Formula; Symmetry; Functional; Result
Na₂Tl₃InBr₆; C2/m, no. 12; r2SCAN+rVV10; "4p orbital population per Br atom (occupied states) 5.5; normalized first moment of the occupied Br 4p projected density of states about the VBM -2.68 eV"
MnOF; C2/m, no. 12; r2SCAN+U; "3d orbital population per Mn atom (occupied states) 4.9; normalized first moment of the occupied Mn 3d projected density of states about the VBM -3.32 eV; 2p orbital population per O atom (occupied states) 5.1; normalized first moment of the occupied O 2p projected density of states about the VBM -2.83 eV; 2p orbital population per F atom (occupied states) 5.7; normalized first moment of the occupied F 2p projected density of states about the VBM -4.58 eV"
MnCo₄In; F4̄3m, no. 216; DFT (r2SCAN); "3d orbital population per Mn atom (occupied states) 5.7; mean energy of the filled manganese 3d states measured from the Fermi level -2.74 eV; 3d orbital population per Co atom (occupied states) 7.8; mean energy of the filled cobalt 3d states measured from the Fermi level -2.89 eV; 5s orbital population per In atom (occupied states) 1.3; mean energy of the filled indium 5s states measured from the Fermi level -7.18 eV"
tavorite LiMg(SO₄)F; -; DFT (r2SCAN); "3p orbital population per S atom (occupied states) 1.2; normalized first moment of the occupied S 3p projected density of states about the VBM -6.08 eV; 2p orbital population per O atom (occupied states) 5.0; normalized first moment of the occupied O 2p projected density of states about the VBM -2.74 eV; 2p orbital population per F atom (occupied states) 5.9; normalized first moment of the occupied F 2p projected density of states about the VBM -2.75 eV"
Rh3Te2; Ibam; DFT (r2SCAN); "4d orbital population per Rh atom (occupied states) 8.4; mean energy of the filled rhodium 4d states measured from the Fermi level -2.41 eV; 5s orbital population per Te atom (occupied states) 1.7; mean energy of the filled tellurium 5s states measured from the Fermi level -12.53 eV; 5p orbital population per Te atom (occupied states) 3.9; mean energy of the filled tellurium 5p states measured from the Fermi level -4.81 eV"
Pd5Si; C2/m; DFT (r2SCAN); "4d orbital population per Pd atom (occupied states) 9.3; mean energy of the filled palladium 4d states measured from the Fermi level -2.82 eV; 3p orbital population per Si atom (occupied states) 2.5; mean energy of the filled silicon 3p states measured from the Fermi level -4.59 eV"
Ca₅MnS₆; C2/m, no. 12; DFT (r2SCAN); "3d orbital population per Mn atom (occupied states) 5.3; normalized first moment of the occupied Mn 3d projected density of states about the VBM -2.36 eV; 3p orbital population per S atom (occupied states) 5.4; normalized first moment of the occupied S 3p projected density of states about the VBM -1.85 eV"
Sc₂MgPt; P4/mmm, no. 123; DFT (r2SCAN); "3d orbital population per Sc atom (occupied states) 1.9; mean energy of the filled scandium 3d states measured from the Fermi level -2.00 eV; 5d orbital population per Pt atom (occupied states) 9.0; mean energy of the filled platinum 5d states measured from the Fermi level -3.84 eV"
La₂MgPd₃Sb₄; P4̄m2, no. 115; DFT (r2SCAN); "5d orbital population per La atom (occupied states) 2.1; mean energy of the filled lanthanum 5d states measured from the Fermi level -2.70 eV; 4f orbital population per La atom (occupied states) 0.2; mean energy of the filled lanthanum 4f states measured from the Fermi level -1.74 eV; 4d orbital population per Pd atom (occupied states) 9.4; mean energy of the filled palladium 4d states measured from the Fermi level -3.49 eV"
LaZn₄Si₃; P4/mmm, no. 123; DFT (r2SCAN); "3p orbital population per Si atom (occupied states) 3.6; mean energy of the filled silicon 3p states measured from the Fermi level -3.90 eV"
Sc₁₂MgCo₅; Immm, no. 71; DFT (r2SCAN); "3d orbital population per Sc atom (occupied states) 1.9; mean energy of the filled scandium 3d states measured from the Fermi level -1.36 eV; 3d orbital population per Co atom (occupied states) 8.0; mean energy of the filled cobalt 3d states measured from the Fermi level -1.91 eV"
CaPa₂F₁₁; Ibam, no. 72; DFT (r2SCAN); "6d orbital population per Pa atom (occupied states) 1.2; mean energy of the filled protactinium 6d states measured from the Fermi level -7.14 eV; 5f orbital population per Pa atom (occupied states) 1.5; mean energy of the filled protactinium 5f states measured from the Fermi level -4.30 eV; 2p orbital population per F atom (occupied states) 5.4; mean energy of the filled fluorine 2p states measured from the Fermi level -6.14 eV"
CeNi2Si2; I4/mmm; DFT (r2SCAN); "3p orbital population per Si atom (occupied states) 2.9; mean energy of the filled silicon 3p states measured from the Fermi level -3.34 eV"
Na2Fe(SO4)F3; P21/m; r2SCAN+U; "3d orbital population per Fe atom (occupied states) 5.5; normalized first moment of the occupied Fe 3d projected density of states about the VBM -5.93 eV; 3p orbital population per S atom (occupied states) 1.2; normalized first moment of the occupied S 3p projected density of states about the VBM -5.90 eV; 2p orbital population per O atom (occupied states) 4.9; normalized first moment of the occupied O 2p projected density of states about the VBM -2.67 eV"
SnVF₄; C2/c, no. 15; r2SCAN+U; "2p orbital population per F atom (occupied states) 5.6; normalized first moment of the occupied F 2p projected density of states about the VBM -6.37 eV"
CsAg2MnCl6; P-1; r2SCAN+U+rVV10; "5p orbital population per Cs atom (occupied states) 6.0; mean energy of the filled cesium 5p states measured from the Fermi level -7.31 eV; 4d orbital population per Ag atom (occupied states) 9.7; mean energy of the filled silver 4d states measured from the Fermi level -2.67 eV; 3d orbital population per Mn atom (occupied states) 5.2; mean energy of the filled manganese 3d states measured from the Fermi level -3.00 eV"
NaAlVCl₆; P3̄1c, no. 163; r2SCAN+U; "3p orbital population per Al atom (occupied states) 1.5; 3d orbital population per V atom (occupied states) 3.6; normalized first moment of the occupied V 3d projected density of states about the VBM -0.81 eV; 3p orbital population per Cl atom (occupied states) 5.5; normalized first moment of the occupied Cl 3p projected density of states about the VBM -3.69 eV"
La4IrGe3; Pmm2; DFT (r2SCAN); "5d orbital population per La atom (occupied states) 2.1; mean energy of the filled lanthanum 5d states measured from the Fermi level -1.96 eV; 4f orbital population per La atom (occupied states) 0.2; mean energy of the filled lanthanum 4f states measured from the Fermi level -1.58 eV; 5d orbital population per Ir atom (occupied states) 8.0; mean energy of the filled iridium 5d states measured from the Fermi level -2.48 eV"
Ti4Rh15Sn; P4/mmm; DFT (r2SCAN); "3d orbital population per Ti atom (occupied states) 2.7; mean energy of the filled titanium 3d states measured from the Fermi level -2.38 eV; 4d orbital population per Rh atom (occupied states) 8.2; mean energy of the filled rhodium 4d states measured from the Fermi level -2.78 eV; 5s orbital population per Sn atom (occupied states) 1.4; mean energy of the filled tin 5s states measured from the Fermi level -8.04 eV"
thallium vanadium sulfide; I4̄3m, no. 217; r2SCAN+rVV10; "6s orbital population per Tl atom (occupied states) 1.8; normalized first moment of the occupied Tl 6s projected density of states about the VBM -3.58 eV; 6p orbital population per Tl atom (occupied states) 1.0; 3d orbital population per V atom (occupied states) 3.7; normalized first moment of the occupied V 3d projected density of states about the VBM -1.76 eV; 3p orbital population per S atom (occupied states) 4.5"
Tb11Pd4In9; Cmmm; DFT (r2SCAN); "5d orbital population per Tb atom (occupied states) 2.1; mean energy of the filled terbium 5d states measured from the Fermi level -2.15 eV; 4d orbital population per Pd atom (occupied states) 9.2; mean energy of the filled palladium 4d states measured from the Fermi level -3.68 eV; 5s orbital population per In atom (occupied states) 1.1; mean energy of the filled indium 5s states measured from the Fermi level -5.80 eV"
Cu3Mn3S8; R-3m; DFT (r2SCAN); "3d orbital population per Cu atom (occupied states) 9.5; mean energy of the filled copper 3d states measured from the Fermi level -2.85 eV; 3d orbital population per Mn atom (occupied states) 5.3; mean energy of the filled manganese 3d states measured from the Fermi level -3.81 eV; 3p orbital population per S atom (occupied states) 4.7; mean energy of the filled sulfur 3p states measured from the Fermi level -3.86 eV"
Rb2KTl3Cl6; C2/m; r2SCAN+rVV10; "6p orbital population per Tl atom (occupied states) 0.7; 3p orbital population per Cl atom (occupied states) 5.6; normalized first moment of the occupied Cl 3p projected density of states about the VBM -1.39 eV"
BaSr2O; Fd-3m; r2SCAN+rVV10; "5p orbital population per Ba atom (occupied states) 6.0; mean energy of the filled barium 5p states measured from the Fermi level -14.72 eV; 2p orbital population per O atom (occupied states) 5.4; mean energy of the filled oxygen 2p states measured from the Fermi level -3.36 eV"